Calculated properties

iridium oxide (P4_2/mnm), Zr solute, rich limits from the elemental reference phases or the onset of spontaneous vacancy formation, neglecting secondary compound phases / RPBE on r2SCAN geometries (remark: the same calculation in r2SCAN missed its lab check; this route is in doubt) / Q (V_Ir mechanism, equilibrium, Ir-rich, from the most stable site) 6.25 eV / activation energy for Ir-vacancy-mediated diffusion at equilibrium under O-rich conditions, referenced to the most stable site 4.43 eV